Calculated properties

Compound & System & Functional & Remark & O 1s BE shift (initial state only) vs. mean O BE of the defect-free film [eV] & Defect-induced initial-state shift in the O 1s binding energy of the same atom [eV] \\
\hline
amorphous phase of InGaZnO$_4$ (3 K/ps quench) & O atom (bonded to 1 Ga and 3 Zn; 2.68 Å from the defect) at interstitial H (charge +1; as a hydroxyl; nearest metals Zn at 2.4 Å, Zn at 2.5 Å, In at 2.7 Å, Ga at 2.7 Å and Zn at 2.8 Å) & DFT (r2SCAN) & not checked against measurements; a learned potential made the glass; includes a lasting rearrangement of the glass; without the cell's charged background, about 0.2 eV higher per unit of positive charge; with the core hole its sign may differ & 0.23 & -0.13 \\